Calculated properties

the reaction Mo(N(CH3)2)2* + O* → Mo(CH3NCH2)(N(CH3)2)* + OH* on Mo(111) | harmonic transition-state theory on optB88-vdW//rev-vdW-DF2 (remark: the same calculation in rev-vdW-DF2 missed its lab check on barriers) | lg(kf/s⁻¹) at 200 °C, site-normalised, unit coverages 4.2 | lg(kf/s⁻¹) at 300 °C, site-normalised, unit coverages 5.7 | lg(kf/s⁻¹) at 400 °C, site-normalised, unit coverages 6.7 | log10 of the reverse rate constant in s⁻¹ at 300 °C, per site at unit coverages 9.6
conversion of the ring species cyclo[CH(CH2CH3)CH2CH2CH2CH2]* to cyclo[C(CH2CH3)CH2CH2CH2CH2]* with release of H* onto Ru(10-11) | harmonic transition-state theory on r²SCAN+rVV10//rev-vdW-DF2 (remark: the same calculation in rev-vdW-DF2 missed its lab check on barriers) | lg(k_fwd/s⁻¹) at 200 °C 8.4 | lg(k_fwd/s⁻¹) at 300 °C 9.0 | lg(k_fwd/s⁻¹) at 400 °C 9.4 | log10 of the reverse rate constant in s⁻¹ at 300 °C, per site at unit coverages 6.0 | log10 of the reaction probability per incident gas molecule at 300 °C 0.0
the reaction Ir(MeCp)(cod)* → Ir(cyclo[CCH2CH2CHCHCH2CH2CH])(MeCp)* + H* on Ir(111) precovered with 1.2 (MeCp) per nm², 1.61 nm² cell, cod: 1,5-cyclooctadiene | harmonic transition-state theory on RPBE//rev-vdW-DF2 (remark: the barrier may be too high, as the path starts above the reactants' lowest state; may be too fast, as any rise to the separated fragments isn't counted; the reactant is unbound in this method, so this means little) | lg(k_fwd/s⁻¹) at 200 °C -11.6 | lg(k_fwd/s⁻¹) at 300 °C -7.6 | lg(k_fwd/s⁻¹) at 400 °C -4.8
the reaction Rh(CO)* → Rh* + CO* on Rh(111) precovered with 9.9 AlCl per nm², 1.01 nm² cell | harmonic transition-state theory on RPBE//rev-vdW-DF2 (remark: the surface itself rearranges; the layer rearranges into a higher form than its reference, and a lower one may exist) | lg(k_fwd/s⁻¹) at 200 °C -4.0 | lg(k_fwd/s⁻¹) at 300 °C -0.8 | lg(k_fwd/s⁻¹) at 400 °C 1.5
dissociation of adsorbed cyclo[CH(SiCl3)CHCHCHCH] into adsorbed Cp and SiCl3 on Si-terminated IrSi(011) (lattice parameters b < a < c) | harmonic transition-state theory on r²SCAN+rVV10//rev-vdW-DF2 (remark: the same calculation in rev-vdW-DF2 missed its lab check on barriers) | lg(k_fwd/s⁻¹) at 200 °C -6.2 | lg(k_fwd/s⁻¹) at 300 °C -2.5 | lg(k_fwd/s⁻¹) at 400 °C 0.1 | log10 of the reverse rate constant in s⁻¹ at 300 °C, per site at unit coverages -9.6 | log10 of the reaction probability per incident gas molecule at 300 °C -3.0
reaction Mo(N(CH3)2)* → Mo* + N(CH3)2* on Si-terminated hexagonal MoSi2(10-11) | harmonic transition-state theory on r²SCAN+rVV10//rev-vdW-DF2 (remark: the same calculation in rev-vdW-DF2 missed its lab check on barriers; the saddle has no imaginary mode on a rigid slab) | lg(k_fwd/s⁻¹) at 200 °C 2.7 | lg(k_fwd/s⁻¹) at 300 °C 4.4 | lg(k_fwd/s⁻¹) at 400 °C 5.5 | log10 of the reverse rate constant in s⁻¹ at 300 °C, per site at unit coverages 11.0
reaction NH2* + NH* → NH3* + N* on Mo/N-terminated β-Mo2N(001) | harmonic transition-state theory on optB88-vdW//rev-vdW-DF2 (remark: the same calculation in rev-vdW-DF2 missed its lab check on barriers) | lg(kf/s⁻¹) at 200 °C, site-normalised, unit coverages 2.9 | lg(kf/s⁻¹) at 300 °C, site-normalised, unit coverages 4.7 | lg(kf/s⁻¹) at 400 °C, site-normalised, unit coverages 6.0
hydrogen transfer from adsorbed CCHCHCHCHC to the Si-terminated TiSi(210) surface (b < c < a setting) to form adsorbed CCHCHCHCC | harmonic transition-state theory on RPBE//rev-vdW-DF2 | lg(k_fwd/s⁻¹) at 200 °C 0.0 | lg(k_fwd/s⁻¹) at 300 °C 2.3 | lg(k_fwd/s⁻¹) at 400 °C 4.0 | log10 of the reverse rate constant in s⁻¹ at 300 °C, per site at unit coverages 6.7